[PBEsol ΔSCF on r²SCAN geometries] cubic Y2O3, oxygen–yttrium divacancy (V_O–V_Y), charge -1, on the Y site with 6 O at 2.25 to 2.33 Å, atom: Y with 6 O at 2.14 to 2.40 Å, 3.4 Å from the defect (remark: such values missed their lab check, which had only other elements): Y 3d binding energy shift with respect to the corresponding site in the pristine bulk = -0.71 eV, Y 3d binding energy minus its site-averaged value in the defect-free lattice = -0.63 eV